Simulation summary

We ran r²SCAN+rVV10 on the (210) face of orthorhombic zinc tin nitride [Pna2<sub>1</sub>] and found that its surface energy σ is 1.89 J/m2.

We ran DFT-r2SCAN on the (110) surface of Ge5Si11 [P1] (remark: may be polar) and found that its surface energy σ is 1.48 J/m2.

When the (221) surface of B2 TiCo [Pm-3m] is calculated with DFT-r2SCAN, the surface energy σ is 2.63 J/m2.

We ran DFT-r2SCAN on the (001) face of orthorhombic MgNiSnO<sub>4</sub> [Imma] and found that its surface energy σ is 1.45 J/m2.

When the (211) face of CsCl-type TiZn is calculated with DFT-r2SCAN, the surface energy σ is 2.13 J/m2.

We ran DFT-r2SCAN on the (112) face of tetragonal Mg<sub>2</sub>RuO<sub>4</sub> [P4<sub>1</sub>22] and found that its surface energy σ is 1.72 J/m2.

When the (10-1) face of monoclinic MgTi<sub>5</sub>N<sub>6</sub> [C2/m] is calculated with DFT-r2SCAN, the surface energy σ is 1.44 J/m2.

We ran DFT-r2SCAN on the (21-30) face of NiAs-type manganese antimonide [P6<sub>3</sub>/mmc] and found that its surface energy σ is 0.90 J/m2.

When the (010) face of orthorhombic Mn<sub>2</sub>CoSn [Imm2] is calculated with DFT-r2SCAN, the surface energy σ is 1.29 J/m2.

When the (130) face of orthorhombic Zr<sub>3</sub>HgO [Cmcm] is calculated with DFT-r2SCAN, the surface energy σ is 1.51 J/m2.

We ran r²SCAN+rVV10 on the (110) face of monoclinic GeI<sub>2</sub>Cl<sub>2</sub> [C2/c] and found that its surface energy σ is 0.11 J/m2.

When the (0001) surface of Zr2N2Se [P63/mmc] is calculated with DFT-r2SCAN, the surface energy σ is 1.02 J/m2.

When the (111) face of orthorhombic LaCo<sub>2</sub>H<sub>6</sub> [Cmmm] is calculated with DFT-r2SCAN, the surface energy σ is 0.86 J/m2.

We ran DFT-r2SCAN on the (112) face of tetragonal MnAl<sub>3</sub> [I4/mmm] and found that its surface energy σ is 0.91 J/m2.

We ran DFT-r2SCAN on the (20-21) face of hexagonal Zr<sub>2</sub>RuAl<sub>3</sub> [P6<sub>3</sub>/mmc] and found that its surface energy σ is 1.88 J/m2.

When the (221) surface of Mn5Ga3 [Cmmm] is calculated with DFT-r2SCAN, the surface energy σ is 1.29 J/m2.